HSE06 predicts that interstitial H near the interface of amorphous Al2O3 on amorphous InGa3Zn2O8 (1.9 Å into the amorphous Al2O3 from interface 1, bonded to 1 O at charge +1, bonded to 1 Ga at charge -1) (remark: one site in one model; one charge is only metastable; the H stays a proton, with its electrons on the stack's own atoms; this method missed its lab check) has a trap energy E_T − E_V for the +1/0 transition, with respect to the a-InGa3Zn2O8 valence band of 3.89 eV, an E_c − E(+1/0), amorphous InGa3Zn2O8 of -1.03 eV, a trap energy E_T − E_V for the +1/0 transition, with respect to the a-Al2O3 valence band of 3.59 eV and an E_c − E(+1/0), amorphous Al2O3 of 1.85 eV.
HSE06 predicts that H interstitial near the amorphous HfO2/amorphous InGa3Zn2O8 interface (depth of 1.9 Å in amorphous InGa3Zn2O8 from interface 2, 1 O neighbor(s) in charge state +1, 1 In neighbor(s) in charge state -1) (remark: one site in one model; one charge is only metastable; the glass itself may hold the carrier; includes a wider rearrangement of the stack; this method missed its lab check) has a trap energy E_T − E_V for the +1/-1 transition, with respect to the a-InGa3Zn2O8 valence band of 3.77 eV, an E_c − E(+1/-1), amorphous InGa3Zn2O8 of -0.91 eV, a trap energy E_T − E_V for the +1/-1 transition, with respect to the a-HfO2 valence band of 3.64 eV and an E_c − E(+1/-1), amorphous HfO2 of 1.91 eV.